Computed values

trigonal GaAlNAs(11-20) slab (No. 156), slab thickness = 5.3 Å by LDA -> surface energy 0.61 J/m2